With ωB97M-V/SMD//B3LYP-D4, we obtain for aqueous-phase scission of the silicon–germanium bond in Si(GeH₃)(OH)₂-GeH₃ (a molecular model for SiGe) by HF (2 additional explicit H₂O, etchant at 1 mol L⁻¹, associative reaction path) (remark: this method missed its lab check) a relative electronic energy of the product complex (separated reactants set to zero) of -149.5 kJ mol⁻¹. With r2SCAN-D4/SMD//B3LYP-D4, we obtain for cleavage of the Si-H bond of Si(OSiH₃)(SiH₃)₂-H by H2O with H₃PO₄ assistance in water (model of the native oxide of Si) (3 additional explicit H₂O, etchant at 1 mol L⁻¹, associative reaction path) (remark: this method missed its lab check; the change with temperature is unreliable) a log10 of the Eyring rate constant per bond (s⁻¹) at 80 °C and 1 M etchant of -1.4 and a log10 of the Eyring rate constant per bond (s⁻¹) at 160 °C and 1 M etchant of -0.7. Calculations on the Zn–Zr complex (Zn_Al–Zr_Al) in corundum (aluminium oxide) (most favourable atomic arrangement for each defect charge) with DD-r2SCAN (remark: not checked against measurements) yield a lowest principal elastic dipole moment at charge 0 (positive sign: defect expands the lattice) of 22.7 eV, a second-largest principal component of the elastic dipole tensor for charge state 0 (positive if the defect expands the lattice) of 30.0 eV and a P1 in the 0 charge state (elastic dipole principal values ordered P1 ≥ P2 ≥ P3, positive for dilatation of the crystal) of 30.0 eV. Calculations on the reaction SiH3N(CH3)2* → N(CH3)2* + SiH3* on Si-terminated C54-TiSi2(111) precovered with 8.8 Br per nm² (1.36 nm² cell) with optB88-vdW//rev-vdW-DF2 (remark: the same calculation in rev-vdW-DF2 missed its lab check on clean surfaces' barriers; the layer has a lower arrangement that the search missed; the surface itself rearranges; the layer rearranges into a higher form than its reference, and a lower one may exist; the search may have missed a lower arrangement of the layer; may include a further rebuilding of the surface; the layer is metastable; only an estimate, as no saddle converged) yield a TS energy vs. gas-phase reactant of 1.74 eV. With HSE06 ΔSCF on r2SCAN geometries, we obtain for an O atom (neighbours Zn at 2.00 Å (which has 4 O), Zn at 2.05 Å (4 O), In at 2.20 Å (6 O), In at 2.22 Å (5 O)) in amorphous indium zinc oxide with an atomic In:Zn ratio of 1:2 (defect-free, melt-quenched sample 7) (remark: not checked against measurements; a learned potential made the glass) a ΔBE(O 1s) relative to the O mean in the defect-free film of -0.23 eV. With r2SCAN meta-GGA, we obtain for an In atom (bonded to 5 O; 3.83 Å from the defect) at interstitial H (charge -1; as a hydroxyl; nearest metals In at 2.1 Å, In at 2.4 Å, In at 2.4 Å, In at 2.7 Å and In at 2.8 Å) in amorphous In-Ga oxide (In:Ga = 2:1) (remark: not checked against measurements; a learned potential made the glass; the structure isn't a minimum in HSE06; it may ionize in a larger cell; metals trap two of the electrons, and in HSE06 such forms are almost never as stable as charge +1; without the cell's charged background, about 0.2 eV higher per unit of positive charge; with the core hole its sign may differ) an In 1s XPS binding energy shift (initial-state approximation) referenced to the mean of all In sites in the defect-free film of 0.22 eV and an initial-state chemical shift of the In 1s XPS binding energy from the same atom's defect-free value of 0.12 eV. With r2SCAN-D4/SMD//B3LYP-D4 with no outer waters, we obtain for [Hf(OH)₆]²⁻(aq) + C₆H₆O₃(aq) ⇌ [Hf(C₆H₅O₃)(OH)₅]²⁻(aq) + H₂O (ligand, in any protonation state: maltolate) (remark: not checked against measurements, and ωB97M-V/SMD's mean absolute error on binding constants is 9.3 log units) a log10 equilibrium constant (25 °C) of 4.7. With r2SCAN meta-GGA, we obtain for the C–C complex (C_S–C_S) in 2H-tungsten disulphide (2H stacking, measured cell parameters, D3h configuration with net charge 0) a C–C bond length at the defect of 1.769 Å and a total magnetic moment (spin contribution) of 0 μB. With r2SCAN meta-GGA, we obtain for α-Ga₂O₃ (R-3c) with Ce/(Ce+Ga) = 6.25% (2.6×10²¹ cm⁻³) (periodic charge-neutral doping, pristine r2SCAN lattice constants) (remark: not checked against measurements) an average linear lattice strain if the cell were allowed to relax of 1.257 %, an eigenstrain along the c axis of 0.149 %, a stress-free strain perpendicular to c of 1.811 %, a (Δa/a)/N_dopant of 4.85 Å³ and a theoretical ΔEg from dopant-induced strain only of -0.445 eV. Calculations on the etch step (*N)3Si(OH) + H2O(g) → (*N)2Si(OH)2 + *NH (H2O breaking the Si-N back bond, with a neighbouring group of the surface as the proton's relay) on amorphous Si₃N₄ functionalized with NH₂ (4.3/nm²) and NH (4.3/nm²) (central Si with r(Si–O) = 1.65 Å and r(Si–N) = 1.73, 1.78, 1.79 Å before reaction, scissile bond 1.73 Å, A_cell = 1.16 nm²) with r2SCAN+rVV10 (remark: its edge-sharing tetrahedra may be unusually reactive; one patch of a glass that a learned potential made; one site of one small amorphous model; the surface is metastable, as it has a lower form) yield a zero-point energy correction to the reaction energy relative to the separated reactants of 0.17 eV. With r2SCAN+rVV10, we obtain for a single Au adatom on monolayer MoTe2 (remark: this method missed its lab check on metal adatoms) an adatom binding energy relative to the free atom (negative = bound) of -1.392 eV. Calculations on W(C₆H₆)₂(g) + Si₂H₆(g) → WSi₂(s) + 6 C₂H₂(g) + 3 H₂(g) with CCSD(T) with measured sublimation enthalpies and rev-vdW-DF2's formation energy of the solid yield an enthalpy of reaction at 298 K of 8.58 eV. With PBEsol ΔSCF on r2SCAN+rVV10 geometries, we obtain for an N atom (bonded to 2 C and Si) of intact adsorbed SiH(NMe2)3 on clean monoclinic HfO₂(1̄11) surface (adsorbed at an areal density of 0.76/nm²) (remark: not checked against measurements) a N 1s core-level shift (CLS) referenced to N with 2 C and one Si as bonded neighbors in the free tris(dimethylamino)silane (3DMAS) molecule of -0.36 eV. Calculations on the bond-breaking step HCHO* → HCO* + H* on fluorine-precovered molybdenum (110), 10.7 F nm⁻² (surface cell area 1.12 nm²) with harmonic transition-state theory on optB88-vdW//rev-vdW-DF2 (remark: the same calculation in rev-vdW-DF2 missed its lab check on clean surfaces' barriers; the layer has a lower arrangement that the search missed; the layer rearranges into a higher form than its reference, and a lower one may exist; any barrier to entering the layer is left out) yield a common logarithm of the reaction probability per surface collision from the gas phase at 300 °C, layer blocking not included of 0.0. Calculations on a single layer of SnS-type SiSe (fixed-lattice uniform reversal) with DFT (PBEsol) (remark: not checked against measurements; the gap closes away from the polar form, so it's sensitive to the k-mesh) yield a switching energy barrier of 47.16 meV per 4-atom cell. Calculations on the etch step (*Ge)(*GeF)GeF2 + Br(g) → (*Ge)GeBrF2 + *GeF• (Br• breaking the Ge-Ge chain bond; once the site has reacted with 1 F2) on Ge(110) with one F bonded to every outermost Ge atom (1.36 nm² surface cell) with RPBE//r2SCAN+rVV10 (remark: not checked against measurements; without the halogen atom's spin-orbit coupling) yield a product energy with respect to the separated reactants of -0.85 eV. With r2SCAN ΔSCF on r2SCAN+rVV10 geometries, we obtain for a C atom (in C8H20N2Si; bonded to N and 3 C; C-N 1.49 Å, C-C 1.53 Å) of reacted SiH2(NHtBu)2 (split into C8H20N2Si (on Ir) and 2 × H (on Ir)) on clean (111) surface of iridium (adsorbed at an areal density of 0.63/nm²) (remark: not checked against measurements; other products may be lower; a charge-transfer final state, so the main line may lie higher) a core-level C 1s binding-energy shift (relative to C bonded to N and 3 C in gaseous SiH2(NHtBu)2, after adding the adsorbate-free surface's work function) of -0.14 eV and a final-state (screening) part of the C 1s shift (relative to C bonded to N and 3 C in gaseous SiH2(NHtBu)2, after adding the adsorbate-free surface's work function) of -1.58 eV. With r2SCAN+rVV10//rev-vdW-DF2, we obtain for the NiSi(010) surface step SiH₃F(ad) → SiH₃(ad) + F(ad) (Ni/Si-terminated, cell edges b < a < c) (remark: the same calculation in rev-vdW-DF2 missed its lab check) a forward activation barrier from the adsorbed reactant of 0.64 eV and a TS energy vs. gas-phase reactant of -0.47 eV. Calculations on H interstitial near the interfaces of ZrO₂ on SiO₂ on Si(001) (0.7 Å into a-SiO₂ from interface 2 (first SiO₂-ZrO₂ interface), bonded to 1 O for q = +1, to 1 Zr for q = -1) with HISS (remark: one site in one model; one charge is only metastable; the H stays a proton, with its electrons on the stack's own atoms; the same calculation in HSE06 missed its lab check) yield a (+1/0) charge transition level above the Si VBM of 2.83 eV. With LAK on r2SCAN geometries, we obtain for an O atom (bonded to 2 Ga and 1 Zn; 3.84 Å from the defect) at interstitial H (charge -1; as H on metal; nearest metals Zn at 1.6 Å, Zn at 1.7 Å, Zn at 2.9 Å, Zn at 3.1 Å and Zn at 3.2 Å) in amorphous In-Ga-Zn oxide (In:Ga:Zn = 1:3:6) (remark: such values missed their lab check; a learned potential made the glass; usually not the lowest form at this charge; includes a lasting rearrangement of the glass) a ¹⁷O quadrupolar coupling constant C_Q of 4.18 MHz. With B3LYP-D4/C-PCM, we obtain for the second transition state in the aqueous cleavage of the Si-N bond of Si(NH2)(OH)2-NH2 (a cluster model of silicon nitride) by HF with H3PO4 (3 further explicit waters, etchant at 1 mol/L, its parts already together, associative path; at this point: Si-F forms and 2 H transfers) a Si–N distance to the leaving group of 1.937 Å, a magnitude of the imaginary vibrational frequency of 160 cm^-1, a bond-forming Si–F distance of 2.411 Å and a ∠(forming bond, bond to LG) of 82 deg. With binary-encounter-Bethe (BEB) theory on G0W0 levels//ωB97X-D3(BJ), we obtain for gaseous BMe(OMe) (name: methoxo(methyl)boron) (remark: not checked against measurements) a Maxwellian-averaged ionization rate coefficient at an electron temperature of 2 eV of 3.8e-16 m³/s, a Maxwellian-averaged ionization rate coefficient at an electron temperature of 3 eV of 2.3e-15 m³/s, a Maxwellian-averaged ionization rate coefficient at an electron temperature of 5 eV of 1.3e-14 m³/s and a Maxwellian-averaged ionization rate coefficient at an electron temperature of 10 eV of 6.7e-14 m³/s. With RPBE, we obtain for Y at the coincidence interface of Mo(001) with TiN(001) (one solute atom per 0.79 nm², matched at 8:9 surface cells, rotated by 45°, TiN strained by -0.7% and -0.7%) (remark: the same calculation in r2SCAN missed its lab check; an idealized interface, with no sites tried inside the TiN) a solute-induced change in the work of separation per solute atom in the Rice-Wang model, solute on the Mo side after fracture (negative = embrittling) of -0.96 eV. Calculations on an O atom (in O3Ru; bonded to Ru) of reacted RuO4 (split into O2Ru (on Ge and Si), O (on Si) and O (on Ge and Si)) on Si0.5Ge0.5(100), with OH on each dimer's Si and H on its Ge, on alternate sides of the row (coverage 0.82 per nm²) with r2SCAN ΔSCF on r2SCAN+rVV10 geometries (remark: its lab check passed, but had no case like this; one random arrangement of the alloy; other products may be lower; less sure, as electrons probably drifted into a level that the hole pulls down) yield an O 1s core-level binding energy (CLBE, from the surface's pre-adsorption vacuum level, aligned to one measured peak) of 534.68 eV.